Simulation summary

substitutional N at the O site in amorphous InGaZnO4 quenched at 270 K/ps, originally four-coordinate O site, 1.88 Å to Ga, 2.08 Å to In, 2.28 Å to Zn, 2.36 Å to In, Fermi level at the bottom of the conduction band, ½N2 and ½O2 as references
functional: HISS
remark: a learned potential made the glass; not checked against measurements, and a related check on crystals missed; one site in one model
E_form, charge state -1: 3.34 eV

HF + bare siloxane-terminated α-quartz SiO2(0001) system, molecular adsorption, coverage 0.70 nm⁻²
functional: r²SCAN+rVV10
min. d(H···O), H-bond with the adsorbed molecule's F-H as the donor: 1.86 Å
largest-magnitude change in F-H bond length on adsorption (signed): 0.009 Å

reaction Mo(N(CH3)2)4(g) + 2 SiH(CH3)3(g) → Mo(s) + 2 Si(CH3)3(N(CH3)2)(g) + 2 HN(CH3)2(g)
functional: optB88-vdW//rev-vdW-DF2
remark: this method missed its lab check, putting depositions too far uphill
ΔE_elec of reaction: -2.13 eV
reaction free energy at 200 °C with each gas at 1 bar: -2.70 eV
reaction free energy at 300 °C with each gas at 1 bar: -2.86 eV
reaction free energy at 400 °C with each gas at 1 bar: -3.01 eV

substitutional Ge on one Si site 1.9 Å below the Si-terminated PtSi(011) surface, indexed with b < a < c
functional: BEEF-vdW on rescaled rev-vdW-DF2 geometries
remark: the same calculation in rev-vdW-DF2 missed its lab check on pure metals
substitution energy E_sub (Ge on the Si site, elemental solid reference states): 0.49 eV
energy of the impurity at this site relative to the same kind of site 5.1 Å deep (negative means more stable here): 0.03 eV

hydrolytic cleavage by H3O⁺(aq) of the Si–O bond in Si(NH2)3-OSiH3 (a molecular model of SiO_xN_y), 3 extra explicit H2O, [etchant] = 1 M, associative pathway
functional: LC-ωPBE-D3(BJ)/SMD//B3LYP-D4
remark: this method missed its lab check; probably overstates the barrier, as another protonated group would leave first
Gibbs free energy of activation ΔG‡ at 25 °C for the greatest climb from the reactants or any previously reached minimum: 107.1 kJ/mol
log10 of the reaction rate per bond in 1/s from the Eyring equation at 25 °C with 1 M etchant: -6.0

free-standing (101) slab of tetragonal (P42/nmc) HfO2 with 6 cation layers, clean (1×2) slab, indexed to a 3.6 Å × 3.6 Å × 5.2 Å cell
functional: r²SCAN+rVV10
remark: this method missed its lab check; it may have no barrier to the lower form; only metastable
cation layer 1–2 spacing change vs. bulk (layer 1 at surface, avg. of both sides): -1.5 %
cation layer 2–3 spacing change vs. bulk (layer 1 at surface, avg. of both sides): -0.1 %
cation layer 3–4 spacing change vs. bulk (layer 1 at surface, avg. of both sides): -0.2 %

gaseous CF2ClI, name: chlorodifluoroiodomethane
functional: ωB97M-V//ωB97X-D3(BJ)
remark: not checked against measurements
EA_vert: 0.14 eV
AEA: 1.40 eV
VDE (anion): 2.83 eV

amorphous multicomponent oxide with In, Ga and Zn cations in a mole ratio of 1:1:4, O atom (bonded to 2 Ga and 2 Zn; 3.95 Å from the defect) at interstitial H (charge -1; as a hydroxyl; nearest metals Ga at 2.5 Å, Zn at 2.6 Å, Zn at 2.6 Å, In at 2.6 Å and Zn at 2.7 Å)
functional: r2SCAN
remark: not checked against measurements; a learned potential made the glass; it may ionize in a larger cell; metals trap two of the electrons, and in HSE06 such forms are almost never as stable as charge +1; without the cell's charged background, about 0.2 eV higher per unit of positive charge; with the core hole its sign may differ
initial-state ΔBE(O 1s) vs. the O mean in the defect-free film: 0.02 eV
initial-state O 1s core-level binding energy shift relative to the same atom in the defect-free structure: -0.08 eV

(2×2)-O_hcp/Ru(0001) at θ_O = 0.25, Si atom (in SiH; bonded to H, and to O and 3 Ru of the surface; one of 2 alike) of reacted Si2H6 (split into 2 × SiH2 (on O and Ru) and 2 × H (on Ru)), θ = 0.99 nm⁻²
functional: RPBE ΔSCF on r²SCAN+rVV10 geometries
remark: not checked against measurements; other products may be lower
binding-energy shift ΔE_B of the Si 2p3/2 level from that of Si bound to 3 H and one Si in gaseous Si2H6 after addition of the adsorbate-free surface's work function φ: -0.86 eV

dissociation of adsorbed C2H2 into 2 adsorbed CH on Ir(111) at a Si precoverage of 16.5 nm⁻², slab cell with a surface area of 1.03 nm²
functional: harmonic transition-state theory on optB88-vdW//rev-vdW-DF2
remark: the same calculation in rev-vdW-DF2 missed its lab check on clean surfaces' barriers; the layer has a lower arrangement that the search missed; the surface itself rearranges; the layer is metastable
common logarithm of the reaction probability per molecule striking the surface from the gas at 300 °C: 0.0

dissociation step *CHCHO → *HCO + *CH on the (110) facet of W
functional: optB88-vdW//rev-vdW-DF2
remark: the same calculation in rev-vdW-DF2 missed its lab check
activation energy from the adsorbed reactant: 0.60 eV

Si(100)-(2×1), with one F on each dimer atom, etch step (*Si)SiF3 + F2(g) → *SiF + SiF4(g) (F2 breaking the last Si-Si back bond; once the site has reacted with 2 F2), 1.18 nm² cell
functional: r²SCAN+rVV10
Si-F distance of the newly formed bond in the product: 1.61 Å

(0001) surface of β-Si3N4 bearing 6.0 NH2 and 6.0 NH per square nanometer, band of the antisymmetric N-H stretch of hydrogen-bonded NH2 bonded to Si (one mode per cell) at the reacting site after the step N-H* + MoF6 → N-MoF5* + HF, 1.5 nm² per periodic cell
functional: PBEsol
remark: not checked against measurements; the product may have lower forms
per-cell infrared absorption intensity for light polarized normal to the surface: 18 km/mol

GaSb (F-43m), intrinsic stacking fault on (111), under 2% compressive biaxial strain in the plane, repeated every 50 Å
functional: HSE06 on r²SCAN geometries
remark: not checked against measurements
calculated bandgap of the fault-free crystal: 0.901 eV

BHCl2* → BHCl* + Cl* on Rh(111)
functional: harmonic transition-state theory on optB88-vdW//rev-vdW-DF2
remark: the same calculation in rev-vdW-DF2 missed its lab check on barriers; further bonds break past the saddle
log10 of the forward rate constant in s⁻¹ at 200 °C: 11.7
log10 of the forward rate constant in s⁻¹ at 300 °C: 11.9
log10 of the forward rate constant in s⁻¹ at 400 °C: 12.1
log10 k_b (s⁻¹ per site, unit coverages) at 300 °C: 9.3
common logarithm of the reaction probability per molecule striking the surface from the gas at 300 °C: 0.0

free pair of neutral fluorine and chlorine atoms, pair energy minus the sum of the isolated-atom energies, lowest state found
functional: scalar-relativistic LDA
remark: not checked against measurements
interaction energy at a separation of 0.1 Å: 11308.6 eV
interaction energy at a separation of 0.125 Å: 7936.5 eV
interaction energy at a separation of 0.15 Å: 5857.0 eV
interaction energy at a separation of 0.2 Å: 3467.1 eV
interaction energy at a separation of 0.25 Å: 2183.3 eV
interaction energy at a separation of 0.3 Å: 1443.3 eV

N(CH3)2* dissociation to CH3NCH2* + H* on the NiAl(110) surface exposing both Al and Ni
functional: r²SCAN+rVV10//rev-vdW-DF2
remark: not checked against measurements
energy change of the surface reaction, each species adsorbed on its own: 0.04 eV

defective SrTiO3 in the perovskite structure with 2 H_int and 1 strontium vacancy per 8-formula-unit cell, lowest-energy configuration found, zero stress, space group Pm, pseudocubic axes a ≤ b ≤ c, single-domain response at 0 K and constant strain
functional: PBEsol
remark: the same calculation in r2SCAN+rVV10 missed its lab check; the cell is polar, so this may be a frozen ferroelectric's response; omits the quantum motion that keeps real SrTiO3 non-polar
ε_r along b between E = −1 and +1 MV/cm: 110
induced dipole moment per unit volume along b in a 1 MV/cm field: 9.64 μC/cm²
W_st (1 MV/cm, E ∥ b): 3.75 J/cm³